DFT-r2SCAN run on TaNbS8 (P422, no. 89), Se substituting for S, Se doping level: 12.5% finished: density of states within about 0.4 eV of the Fermi level = 0.229 states/eV per atom
DFT-PBEsol run on TiWGe2Si2 (C2) finished: density of states within about 0.2 eV of the Fermi level = 0.417 states/eV per atom
DFT (LDA) run on Mo4SSeTe6 (P3m1, no. 156), neutral vacant Mo site (site 2 of 4), 36-atom host supercell finished: net spin moment of the cell = 0.000 μB, largest spin moment on one atom = 0.000 μB
PET-MAD-S 1.6 (machine-learned potential) run on SnSiGe2 (P63mc) finished: volume = 25 Å³ per atom